According to r2SCAN, Rb₃TlV₂O₈ [P-3m1, trigonal] has an average net Bader charge per Rb atom of 0.87 e, an average net Bader charge per Tl atom of 1.78 e, an average net Bader charge per V atom of 2.23 e and an average net Bader charge per O atom of -1.11 e.